formula; case; method; remark; segregation energy from the fifth atomic layer to the fourth atomic layer (negative if favourable) [eV]
(11-20)-oriented 4H-SiC with its surface capped by H atoms; neutral S atom on C's site, 1.07 nm² cell; HSE06-D3(BJ)//r2SCAN+rVV10; "r2SCAN+rVV10 missed its lab check; includes a rearrangement of the surface"; -0.01